Task: estimate the DFT-r2SCAN result for a (150) slab of orthorhombic V₃SiC in Cmcm.
Answer: surface energy 2.42 J/m²

Experimentally, TiO2 (rutile, P42/mnm) has a mean surface energy of 2.2 J/m² (calorimetry).
Q: What does DFT-r2SCAN give for the (001) surface of ramsdellite TiO2 in Pnma?
A: The surface energy is 0.59 J/m².

Task: estimate the DFT-r2SCAN result for a (010) slab of orthorhombic Bi₃InO₆ in Cmc2₁.
Answer: surface energy 0.47 J/m²

Q: What does r²SCAN+rVV10 give for a (113) slab of orthorhombic C₃S₂ in Cmce?
A: The surface energy is 0.13 J/m².

Q: What does r²SCAN+rVV10 give for the (100) surface of Li3Sb17S27 in P1?
A: The surface energy is 0.34 J/m².

Q: What does DFT-r2SCAN give for the (114) surface of Mg8Hg16Cd7SnS32 in I-42m?
A: The surface energy is 0.32 J/m².

Task: estimate the DFT-r2SCAN result for a (010) slab of monoclinic Ga₅As₃Te₃ in Cm.
Answer: surface energy 0.49 J/m²

Q: What does r²SCAN+rVV10 give for the (001) surface of Cu2CdSnTe3S in Cm?
A: The surface energy is 0.42 J/m².

Q: What does DFT-r2SCAN give for a (112̄) slab of monoclinic Mn₃FeGe₂ in Cm?
A: The surface energy is 1.18 J/m².

Task: estimate the DFT-r2SCAN result for a (100) slab of tetragonal ordered In₀.₁₂₅Ga₁.₈₇₅TeSe₄ in I4̄.
Answer: surface energy 0.24 J/m²

Task: estimate the DFT-r2SCAN result for a (331) slab of cubic NiGaSi in F4̄3m (no spin).
Answer: surface energy 1.49 J/m²

Task: estimate the DFT-r2SCAN result for a (100) slab of monoclinic Pb₃SiO₅ in P2₁.
Answer: surface energy 0.41 J/m²

Q: What does DFT-r2SCAN give for a (011) slab of orthorhombic Sr₂SnO₄ in Pbam?
A: The surface energy is 0.97 J/m².

Q: What does r²SCAN+rVV10 give for a (021) slab of monoclinic Sb₄(AsO₄)(PO₄)₃ in Cm?
A: The surface energy is 0.63 J/m².

Task: estimate the DFT-r2SCAN result for a (101̄7) slab of rhombohedral Y₄HfN₄ in R3̄m.
Answer: surface energy 1.19 J/m²

Task: estimate the DFT-r2SCAN result for the (101) surface of TaVW in I4mm.
Answer: surface energy 3.01 J/m²

Task: estimate the DFT-r2SCAN result for a (111) slab of orthorhombic Ca₃Bi₂O in Pbam.
Answer: surface energy 0.59 J/m²

Q: What does r²SCAN+rVV10 give for the (111) surface of Ag2CuGeSe4 in I-42m?
A: The surface energy is 0.52 J/m².

Task: estimate the r²SCAN+rVV10 result for the (0001) surface of EuZn5 in P6/mmm.
Answer: surface energy 1.41 J/m²

Task: estimate the DFT-r2SCAN result for a (100) slab of tetragonal Tm₄As₃Se in I4/mmm.
Answer: surface energy 0.74 J/m²

Q: What does DFT-PBEsol give for a (111) slab of tetragonal CeB₄ in P4/mbm?
A: The surface energy is 2.41 J/m².

Task: estimate the r²SCAN+rVV10 result for a (310) slab of cubic Sc₃PbN in Pm3̄m.
Answer: surface energy 1.52 J/m²

Q: What does DFT-r2SCAN give for the (10-1) surface of Sr16Si7O29(NO3) in P1?
A: The surface energy is 0.91 J/m².

Task: estimate the DFT-r2SCAN result for a (302) slab of orthorhombic HfCrCo in Amm2.
Answer: surface energy 2.36 J/m²

Q: What does DFT-PBEsol give for a (211) slab of tetragonal Nb₅Si₃ in I4/mcm?
A: The surface energy is 2.77 J/m².

Task: estimate the r²SCAN+rVV10 result for a (111̄) slab of monoclinic Ga₃Ru(NO₂)₄(NO₃)₁₆ in C2 (remark: may be polar).
Answer: surface energy 0.23 J/m²

Task: estimate the r²SCAN+rVV10 result for a (310) slab of tetragonal ordered BaHf₀.₅Ti₀.₅O₃ in P4mm.
Answer: surface energy 1.60 J/m²

Q: What does DFT-r2SCAN give for the (0001) surface of Ca2Au6Sb in P-3?
A: The surface energy is 0.57 J/m².

Task: estimate the r²SCAN+rVV10 result for a (331̄) slab of monoclinic InGa₂As₃ in Cc.
Answer: surface energy 0.79 J/m²

Q: What does DFT-r2SCAN give for the (111) surface of Fe2IrGa in F-43m?
A: The surface energy is 1.94 J/m².

Task: estimate the DFT-r2SCAN result for a (010) slab of monoclinic Ba₆Si₂O in P2₁/c.
Answer: surface energy 0.34 J/m²

Q: What does r²SCAN+rVV10 give for a (001) slab of tetragonal TaMoN in P4/nmm?
A: The surface energy is 1.79 J/m².